Calculated properties

We ran SevenNet-0 (machine-learned potential) on Mg6Rh2Pt [P-3m1] and found that its volume per atom is 17.3 Å³ per atom.